Simulation summary

CsAg3Se2 (space group C2/m)
functional: r2SCAN + spin-orbit coupling
remark: The undoped crystal's own electrons and holes change the coefficient by 10 μV/K or more up to 10¹⁸ per cm³ at 600 K and up to 10¹⁹ at 900 K, and the second set's often at heavier doping and lower temperature too. Those values, of which some even have their sign reversed, hang on the gap, and on giving electrons and holes the same relaxation time. r2SCAN usually makes a gap too narrow. HSE06 gives these bands a gap of 0.94 eV
S (undoped, 300 K): -414 μV K⁻¹
S (undoped, 600 K): -228 μV K⁻¹
S (undoped, 900 K): -163 μV K⁻¹

weberite-type Dy3O7Ta (space group C2221, No. 20)
functional: r2SCAN meta-GGA
root-mean-square displacement of oxygen atoms along a at 298 K: 0.100 Å
root mean square displacement (RMSD) of O along the crystallographic b axis at 298 K: 0.084 Å
root-mean-square displacement of oxygen along the c axis at 298 K: 0.079 Å

O4SnSr2 (space group Pbam, No. 55)
functional: r2SCAN meta-GGA
maximum phonon wavenumber: 634 1/cm
highest Γ-point LO phonon wavenumber: 634 1/cm
DOS-weighted average phonon frequency ω_av: 294 1/cm
Debye characteristic temperature from the first moment of the phonon spectrum: 565 K
largest phonon band gap: 0 1/cm
zero-point energy (ZPE): 54.8 meV atom⁻¹

BeCrS7Sm3 (space group P63, No. 173), at T = 300 K
functional: r2SCAN meta-GGA
median velocity of phonons carrying heat along the worst-conducting direction: 1.7 km s⁻¹
median heat-carrier lifetime in the least thermally conductive direction: 20 ps

Pd5Se4 (space group P21/c, No. 14)
functional: DFT (PBEsol)
SC transition temperature (mu star = 0.10): 0.00 K
SC transition temperature (mu star = 0.16): 0.00 K

CdCu2SSe3Si (space group Cm, No. 8), p-type conduction
functional: r2SCAN + spin-orbit coupling
remark: The undoped crystal's own electrons and holes change the coefficient by 10 μV/K or more up to 10¹⁸ per cm³ at 900 K, and the second set's often at heavier doping and lower temperature too. Those values hang on the gap, and on giving electrons and holes the same relaxation time. r2SCAN usually makes a gap too narrow. HSE06 gives these bands a gap of 1.64 eV
maximum PF/τ at room temperature with a Seebeck coefficient of at least 100 μV/K in magnitude: 20 ×10¹⁰ W/(m K² s)

Ho2OsGe2 (space group C2/m)
functional: r2SCAN meta-GGA
relative increase in electrical resistivity with temperature at room temperature: 0.35 % per K
77 K resistivity: 29 μΩ cm
8 nm wire resistivity at room temperature along the best of three axes: 180 μΩ cm
electronic mean free path λ at room temperature weighted by contribution to the current: 3.5 nm
Drude relaxation time at room temperature: 9.1 fs
electronic heat conductivity λ_e at room temperature by the Wiedemann–Franz–Lorenz law: 4.8 W/m·K

HP-B3KO5, at T = 600 K
functional: r2SCAN meta-GGA
median group velocity of heat-carrying phonons along the direction of highest thermal conductivity: 2.4 km s⁻¹
median heat-carrier lifetime in the most thermally conductive direction: 0.64 ps

AlLu3O6 (space group Cmc21, No. 36), at T = 600 K
functional: r2SCAN meta-GGA
lattice thermal conductivity: 2.8 W/m·K
isotopically pure lattice thermal conductivity: 2.8 W/m·K
phonon thermal conductivity κ_ph in grains of size 100 nm: 2.3 W/m·K
thermal diffusivity of the lattice: 0.90 mm²/s
C_V/V: 3.11 MJ/(m³ K)
mode-heat-capacity-weighted average anharmonic linewidth as a percentage of frequency: 4.0

IrLa3O7 (space group Cmcm, No. 63)
functional: r2SCAN meta-GGA
remark: has imaginary modes
most imaginary phonon frequency: -333 1/cm

MnSb3(PO4)6 (space group P1)
functional: r2SCAN+U and HSE06
static k value: 6.5

Ca2CuPt3Si4 (space group P-4m2, No. 115)
functional: r2SCAN meta-GGA
median phonon energy weighted by contribution to the resistivity at 77 K: 7.9 meV